Calculated properties

Compound, Symmetry, System, Method, Calculated band gap [eV]
Fe3CoPd4Mn4Ni4, "P2/m, no. 10", -, hybrid DFT (HSE06), 0.00
CaAs2(001), "Pnma, no. 62", 20.7 Å film, DFT-PBEsol, 0.00
PdFe3CuNi2, P1, -, hybrid DFT (HSE06), 0.00
Co2Zr3Ge4, "C2/m, no. 12", -, hybrid DFT (HSE06), 0.00